Simulation summary

At the PBEsol level, the TiTaNiAu (110) surface (space group P4mm) (9.0 Å film) shows a work function of 4.57 eV. At the HISS level, the (100) surface of Ti2RuB2 (space group P4/mbm) (8.7 Å film) shows a work function of 3.85 eV.